Simulation summary

According to r²SCAN+rVV10, the reaction PH2* → PH* + H* (decomposition of an adsorbed fragment; the group's H moves to a surface Si atom that is three or more bonds from its site, and its P atom bonds to a surface Si atom that is bonded to its site) at neighbouring atoms of two dimers in one row (Si-PH2 and Si-H) on otherwise adsorbate-free Si(001)-(2×1) (2.36 nm² supercell) (remark: a state with two lone dangling bonds may have a lower, spin-polarized form; the reference surface isn't in its lowest form) has a zero-point correction to the reaction energy of 0.01 eV.

At the r²SCAN+rVV10 level, the etch step HCl(g) → Cl (on 2 Ru) + H (on 3 Ru) (HCl breaking its H-Cl bond) on Ru(10-10) at zero adsorbate coverage (0.92 nm² supercell) (remark: its electronic state is in doubt; r2SCAN+rVV10's magnetism here may be an artefact) shows a zero-point correction to the reaction energy (from the separated reactants to the product) of 0.00 eV.